BaSrCrO4(010) (#11) (11.5 Å thick layer) was studied in PBEsol, where its conduction band minimum below the vacuum level equals 2.54 eV.

Within PBEsol, the (110) surface of YAlSi (I41md) (4.3 Å film) is found to have a VBM depth below vacuum of 3.86 eV.

ordered Mg0.5Cd0.5S(010) (#26) (7.0 Å thick layer) was studied in HISS, where its conduction band minimum below the vacuum level equals 3.46 eV.

Within rev-vdW-DF2, Na_Ca (16-fold site) in Ca3PdZn8 (#12) (1 out of 9) (remark: doubtful: it includes the strain energy of another functional's geometry) is found to have an energy of substitution of 0.79 eV.